{"compound": "4H-silicon carbide", "system": "Co_{Si}, 4H structure, Si h-site, defect charge -1, spin state S = 2, approximate point group Cs", "method": "DD-PBE0 on HSE06 geometries", "remark": "the ground state is unsure", "total spin population on the C atoms [electrons]": 1.02, "total spin population on the Co atoms [electrons]": 2.71, "total spin population on the Si atoms [electrons]": 0.27}
{"compound": "β-silicon nitride", "system": "C_{i}, +1 charge state, S = 1/2, symmetry close to C1", "method": "r²SCAN on HSE06 geometries", "total spin population on the C atoms [electrons]": 0.68, "total spin population on the N atoms [electrons]": 0.21, "total spin population on the Si atoms [electrons]": 0.11}